Simulation summary

PET-OMat-S (machine-learned potential) run on Mn-Ir-Ga compound MnIrGa2 (space group P4/mmm), under uniaxial strain of -1% in the [100] direction finished: energy relative to the unstrained cell = 0.718 meV/atom, uniaxial stress, positive in tension = -1.694 GPa
PBE run on Al2InN3 (aluminum indium nitride) (space group P-3m1), +2% biaxial strain parallel to (0001) finished: energy relative to the unstrained cell = 12.49 meV/atom, mean in-plane stress, positive in tension = 9.888 GPa
PBE run on WPI, two-dimensional (2D) nanosheet, in-plane strain: +3%, biaxial finished: energy relative to the unstrained cell = 16.10 meV/atom, mean in-plane stress, positive in tension = 2.500 N/m
PBE+D3 run on silicon dioxide (space group P3121), +1.2% biaxial strain parallel to (0001) finished: energy relative to the unstrained cell = 1.073 meV/atom, mean in-plane stress, positive in tension = 1.110 GPa
PBEsol run on Sn9Si3O16 (space group C222), +3% biaxial strain in the (001) plane finished: energy relative to the unstrained cell = 13.17 meV/atom, mean in-plane stress, positive in tension = 4.573 GPa
EAM (force field) run on Ti-W compound TiW3 (space group P2/m), under uniaxial strain of +1.5% in the [001] direction finished: energy relative to the unstrained cell = 3.381 meV/atom, uniaxial stress, positive in tension = 4.401 GPa
SevenNet-l3i5 (machine-learned potential) run on Cd4Hg4Te7Se (space group P3m1), +0.8% biaxial strain parallel to (10-10) finished: energy relative to the unstrained cell = 0.724 meV/atom, mean in-plane stress, positive in tension = 0.403 GPa
PET-OMat-S (machine-learned potential) run on Rb5CuSe3 (rubidium copper selenide) (space group P-62m), +1% biaxial strain parallel to (11-20) finished: energy relative to the unstrained cell = 0.334 meV/atom, mean in-plane stress, positive in tension = 0.144 GPa
PBEsol run on MnFe2Co4Ni5 (space group Pmmm), +2.4% uniaxial strain along [001] (remark: doubtful) finished: energy relative to the unstrained cell = 3.020 meV/atom
PBE run on Li-Ba-Bi compound LiBaBi (space group P-62m), uniaxial [0001] strain of +2%, laterally clamped finished: energy relative to the unstrained cell = 2.060 meV/atom, uniaxial stress, positive in tension = 1.050 GPa
rigid-ion Morse (force field) run on BST 50/50 (space group Cm), -0.8% biaxial strain parallel to (010) (remark: doubtful) finished: energy relative to the unstrained cell = 1.754 meV/atom, mean in-plane stress, positive in tension = -2.852 GPa
PBEsol run on wurtzite magnesium telluride (space group P63mc), +1% biaxial strain parallel to (0001) finished: energy relative to the unstrained cell = 1.325 meV/atom, mean in-plane stress, positive in tension = 0.589 GPa
PET-MAD-S 1.6 (machine-learned potential) run on GaAlAsSb (space group R3m), +3% biaxial strain in (0001), no Poisson relaxation finished: energy relative to the unstrained cell = 20.02 meV/atom, mean in-plane stress, positive in tension = 3.887 GPa
PBEsol run on Cs4MgAs2Cl12 (space group R-3m), +1% biaxial strain parallel to (10-10) finished: energy relative to the unstrained cell = 0.414 meV/atom, mean in-plane stress, positive in tension = 0.310 GPa
PET-OMat-S (machine-learned potential) run on Co2GeSi (space group P21), uniaxial [001] strain of -1.5%, laterally clamped finished: energy relative to the unstrained cell = 2.464 meV/atom, uniaxial stress, positive in tension = -4.641 GPa
AM05 run on cubic SrF2 (space group Fm-3m), -1.2% biaxial strain in the (110) plane finished: energy relative to the unstrained cell = 1.790 meV/atom, mean in-plane stress, positive in tension = -1.464 GPa
PBE run on ZrSnS2Se2, two-dimensional (2D) nanosheet, uniaxially strained by +1% along a shortest lattice vector finished: energy relative to the unstrained cell = 0.757 meV/atom, uniaxial stress, positive in tension = 0.615 N/m
rSCAN run on ZnTe (space group F-43m), +1.6% biaxial strain in the (001) plane finished: energy relative to the unstrained cell = 2.682 meV/atom, mean in-plane stress, positive in tension = 1.063 GPa
RPBE run on cubic aluminium phosphide, +3.38% shear deformation between [110] and [001] finished: energy relative to the unstrained cell = 4.550 meV/atom, shear stress = 2.021 GPa
GFN1-xTB (tight binding) run on Co2Ni2GeSi3 (space group Pm), +0.8% biaxial strain parallel to (001) finished: energy relative to the unstrained cell = 1.252 meV/atom, mean in-plane stress, positive in tension = 1.423 GPa
rev-vdW-DF2 run on Nb2S2TeSe (space group R3m), +1.5% biaxial strain parallel to (0001) (remark: doubtful: it includes the strain energy of another functional's geometry) finished: energy relative to the unstrained cell = -2.853 meV/atom
PBE run on scandium orthoaluminate (space group R32), -1.5% biaxial strain parallel to (10-10) finished: energy relative to the unstrained cell = 5.338 meV/atom, mean in-plane stress, positive in tension = -5.426 GPa
PET-MAD-S 1.6 (machine-learned potential) run on Ga3AlO6 (gallium aluminum oxide) (space group Cm), +1% biaxial strain parallel to (001) finished: energy relative to the unstrained cell = 2.406 meV/atom, mean in-plane stress, positive in tension = 3.735 GPa
PBEsol run on zinc silicon nitride (space group R3m), +3% biaxial strain in (10-10), no Poisson relaxation finished: energy relative to the unstrained cell = 22.74 meV/atom, mean in-plane stress, positive in tension = 11.32 GPa